Within DFT-LDA, tetragonal Co1 Fe2 Mn1 [P4/mmm] is found to have a volume per atom of 10 Å3/atom. Within GFN1-xTB (tight binding), MoWS3Se [R3m] (remark: doubtful: it relaxed to a cell whose proportions differ from the given one's by over 8%) is found to have a volume per atom of 18 Å3/atom.